Calculated properties

bare (111) face of copper, reaction Ru(EtCp)2 → Ru(EtCp)* + EtCp* (Ru(EtCp)2 = bis(ethylcyclopentadienyl)ruthenium) at a full inhibitor layer of benzenethiol (bound by PhSH → C6H5S* + ½ H2; 5.4 per nm²), cell footprint 1.48 nm², gas pressure set to 10 Pa by transition-state theory on optB88-vdW//r2SCAN+rVV10 (remark: not checked against measurements; a surface atom is drawn up, over an unknown barrier; from a constrained structure, not a true saddle; with estimated vibrations) => Arrhenius activation energy of the reaction from the adsorbed state (250 °C) 3.43 eV, log10 of the rate constant of the reaction from the adsorbed state in s⁻¹ (250 °C) -19.2, log10 of the reaction probability per collision (250 °C) -30.6
amorphous SiO2 with 4.1 OH per 100 Å² of surface, reaction OH* + EtSH → SEt* + H2O (EtSH = ethanethiol), cell footprint 1.45 nm², gas pressure set to 10 Pa by transition-state theory on ωB97M-V//r2SCAN+rVV10 (remark: r2SCAN+rVV10 missed its lab check on sticking probabilities; one patch of a glass that a learned potential made; the slab has a lower form) => Arrhenius activation energy of the reaction from the adsorbed state (250 °C) 1.88 eV, log10 of the rate constant of the reaction from the adsorbed state in s⁻¹ (250 °C) -6.6, log10 of the reverse rate constant in s⁻¹ (250 °C) 5.1, log10 of the reaction probability per collision (250 °C) -16.2
W(110)-(2×1)-O (0.5 ML, threefold hollow sites), reaction Hf(NEtMe)4 → Hf(NEtMe)3* + NEtMe* (Hf(NEtMe)4 = tetrakis(ethylmethylamido)hafnium), cell footprint 1.13 nm², gas pressure set to 10 Pa by transition-state theory on rev-vdW-DF2//r2SCAN+rVV10 (remark: this method missed its lab check on sticking probabilities; crowded by its periodic images) => Arrhenius activation energy of the reaction from the adsorbed state (250 °C) 0.08 eV, log10 of the rate constant of the reaction from the adsorbed state in s⁻¹ (250 °C) 12.0, log10 of the reverse rate constant in s⁻¹ (250 °C) 3.9, log10 of the forward rate per site in s⁻¹, ignoring the reverse reaction (250 °C) 4.1
amorphous HfO2 with 6.7 OH per 100 Å² of surface, reaction [C2H5O]* + Hf(OtBu)4 → OtBu* + [C2H5O]Hf(OtBu)3 (Hf(OtBu)4 = tetrakis(tert-butoxo)hafnium) at a full inhibitor layer of ethanol (bound by EtOH + OH* → C2H5O* + H2O; 5.9 per nm²), cell footprint 1.19 nm², gas pressure set to 10 Pa by transition-state theory on optB88-vdW//r2SCAN+rVV10 (remark: not checked against measurements; crowded by its periodic images; from a constrained structure, not a true saddle; one patch of a glass that a learned potential made; the constraint may raise the top; with estimated vibrations) => Arrhenius activation energy of the reaction from the adsorbed state (250 °C) 2.91 eV, log10 of the rate constant of the reaction from the adsorbed state in s⁻¹ (250 °C) -19.3
amorphous Si2N2O surface terminated with 1.7 NH2, 3.4 OH and 3.4 NH groups per nm², reaction O-H* + BCl3 → O-BCl2* + HCl, cell footprint 1.18 nm², gas pressure set to 10 Pa by transition-state theory on HSE06-D3(BJ)//r2SCAN+rVV10 (remark: r2SCAN+rVV10 missed its lab check on sticking probabilities; a lower path may exist; a proton moves first, over the path's highest saddle; includes a surface proton's move; its edge-sharing tetrahedra may be unusually reactive; one patch of a glass that a learned potential made; the slab has a lower form) => Arrhenius activation energy of the reaction from the adsorbed state (250 °C) 0.31 eV, log10 of the rate constant of the reaction from the adsorbed state in s⁻¹ (250 °C) 10.3
amorphous Al2O3 with 7.2 OH per 100 Å² of surface, reaction C4H12NOSi* + H2 → C4H13NOSi + H* at a full inhibitor layer of bis(dimethylamino)dimethylsilane (bound by SiMe2(NMe2)2 + H* → SiC4H12N* + C2H7N; 1.8 per nm²), cell footprint 1.11 nm², gas pressure set to 10 Pa by transition-state theory on ωB97M-V//r2SCAN+rVV10 (remark: r2SCAN+rVV10 missed its lab check on layers' densities and losses; an unconfirmed saddle; one patch of a glass that a learned potential made; the slab has a lower form; with estimated vibrations) => Arrhenius activation energy of the reaction from the adsorbed state (250 °C) 1.91 eV, log10 of the rate constant of the reaction from the adsorbed state in s⁻¹ (250 °C) -5.3, log10 of the reaction probability per collision (250 °C) -20.1
θ-TaN(0001), with a full layer of NH in the places of the next N, reaction N-H* + HfCl4 → N-HfCl3* + HCl, cell footprint 0.89 nm², gas pressure set to 10 Pa by transition-state theory on rev-vdW-DF2//r2SCAN+rVV10 (remark: this method missed its lab check on sticking probabilities; its electronic state is in doubt) => Arrhenius activation energy of the reaction from the adsorbed state (250 °C) 0.29 eV, log10 of the rate constant of the reaction from the adsorbed state in s⁻¹ (250 °C) 10.3, log10 of the reverse rate constant in s⁻¹ (250 °C) 7.0, log10 of the reaction probability per collision (250 °C) 0.0
AlN(0001) with 3/4 ML NH2 and 1/4 ML NH3 on the top-layer Al atoms, reaction N-H* + Hf(MeCp)2Me(OMe) → N-Hf(MeCp)2(OMe)* + CH4 (Hf(MeCp)2Me(OMe) = methoxo(methyl)bis(methylcyclopentadienyl)hafnium), cell footprint 1.00 nm², gas pressure set to 10 Pa by transition-state theory on HSE06-D3(BJ)//r2SCAN+rVV10 (remark: r2SCAN+rVV10 missed its lab check on sticking probabilities; an approximate top, which may be no true saddle; the polar slab has an unscreened field; the saddle may be that of another motion) => Arrhenius activation energy of the reaction from the adsorbed state (250 °C) 2.20 eV, log10 of the rate constant of the reaction from the adsorbed state in s⁻¹ (250 °C) -9.8, log10 of the reverse rate constant in s⁻¹ (250 °C) -3.4, log10 of the reaction probability per collision (250 °C) -20.2